First-principles data

r²SCAN+rVV10 predicts that the reaction Hf(NMe2)4 → C8H23HfN4* + H* (by C-H scission; Hf(NMe2)4 = tetrakis(dimethylamido)hafnium) at a full inhibitor layer of 3-hexyne (bound by hexyne → C6H9* + ½ H2; 3.3 per nm²) on bare Mo(110) surface (cell footprint 1.54 nm²) has a partial charge of the reacting Mo atom at the transition state from Bader analysis of 0.16 e, a partial charge of the reacting C atom at the transition state from Bader analysis of 0.40 e and a partial charge of the reacting H atom at the transition state from Bader analysis of -0.27 e.